First-principles data

NbTiHf2N4 (R3m) / PET-OMAD-S (machine-learned potential) / formation enthalpy: -1.74 eV/atom
ordered AlP0.2As0.8 (R3m) / PET-MAD-S 1.6 (machine-learned potential) / formation enthalpy: -0.64 eV/atom
SnGe7SSe7 (Pm) / optB88-vdW (remark: doubtful: it includes the strain energy of another functional's geometry) / formation enthalpy: -0.34 eV/atom
CuInHfTiO6 (R3) / SevenNet-l3i5 (machine-learned potential) / formation enthalpy: -2.31 eV/atom
GeCO4 (Cc) / PBEsol / formation enthalpy: -1.34 eV/atom
In2GaSb3 (Imm2) / r2SCAN / formation enthalpy: -0.23 eV/atom
cubic PbZrO3 (Pm-3m) / r2SCAN / formation enthalpy: -2.73 eV/atom
Na2Cs2OBr2 (I4/mmm) / MACE-MPA-0 (machine-learned potential) (remark: doubtful: it includes the strain energy of another functional's geometry) / formation enthalpy: -1.41 eV/atom
Sc2Sn2Se5 (Cm) / PET-OMat-S (machine-learned potential) / formation enthalpy: -1.06 eV/atom
Hg2PF (R3m) / PBE / formation enthalpy: -0.39 eV/atom
CrCu2GeO5 (P4/nmm) / PBE+U / formation enthalpy: -1.51 eV/atom
FeBa3O4F (I4/mcm) / PBE+U / formation enthalpy: -2.88 eV/atom
ordered Ge1.5Si1.5N4 (C2) / MACE-MPA-0 (machine-learned potential) / formation enthalpy: -0.53 eV/atom
Hg4SeTe3 (P3m1) / RPBE / formation enthalpy: -0.30 eV/atom
ordered Ta0.4Nb0.6As (R-3m) / PBEsol / formation enthalpy: -0.18 eV/atom
GaInSc2O6 (P-3m1) / PBEsol (remark: doubtful: it includes the strain energy of another functional's geometry) / formation enthalpy: -2.69 eV/atom